AgTl₂CrCl₆ (silver thallium chromium chloride) [C2/m]
functional: PET-OMat-S (machine-learned potential)
volume: 26.0 Å^3/atom

Mg3Ga2Al [Ibam], (010) surface, 14.2 Å film
functional: DFT (LDA)
remark: doubtful
workfunction: 3.39 eV

Hf3TiPt6 [Amm2]
functional: DFT-PBEsol
formation energy from the elements: -1.06 eV atom⁻¹

BaZn2AsSb [P4/nmm], (100) surface, 4.8 Å film
functional: hybrid DFT (HSE06)
average DOS within approximately ±0.2 eV of the Fermi level: 0.256 states/eV per atom

Cr-Pd compound CrPd₄, (001) slab, thickness ≈ 8 Å, Ta substituted for the outermost Cr
functional: DFT (r2SCAN)
calculated band gap Eg: 0.00 eV

beta-tridymite silica [P6₃/mmc]
functional: DFT (LDA)
remark: doubtful: it includes the strain energy of another functional's geometry
formation energy from the elements: -3.12 eV atom⁻¹
measured: SiO2 (alpha, P3121): formation enthalpy -910.94 kJ/mol, or -3.1471 eV/atom (298 K)

Pd-Ni compound Pd₄Ni₅ [I4/mmm]
functional: vdW-DF-cx
average DOS within approximately ±0.4 eV of the Fermi level: 1.487 states/eV per atom
spin polarization near EF: -59.03 %
maximum local spin moment: 0.747 μ_B

NbO-type molybdenum mononitride, neutral Cᵢ defect, Mo-rich limit, 24-atom supercell
functional: DFT (r2SCAN)
formation energy E_f: 0.13 eV

Ag₂SbAlTe₄ [I4̄], Pb_Ag defect (site 2 of 2), substitution level 1/10
functional: DFT (LDA)
remark: doubtful: it includes the strain energy of another functional's geometry
ΔE_sub: 0.76 eV

Ti-Rh compound TiRh₃ [P6₃/mmc], Fe_Rh defect, substitution level 1/18
functional: r²SCAN+rVV10
ΔE_sub: 0.58 eV

Ga₅As₃Sb₂ [Cm]
functional: DFT (r2SCAN)
cell length a: 7.159 angstrom
unit-cell parameter b: 20.72 angstrom
c: 4.146 angstrom

Mg-Pd-Ga compound MgPd₂Ga [Fm3̄m], neutral v_Ga defect, 32-atom supercell
functional: LAK
average DOS within approximately ±0.4 eV of the Fermi level: 0.398 states/eV per atom